Calculated properties

Crystal & Symmetry & Functional & Interband ε2 (3 eV) & Interband ε2 (5 eV) \\
\hline
YAg3 & Pm-3n, cubic & DFT-r2SCAN & 9.6 & 4.5 \\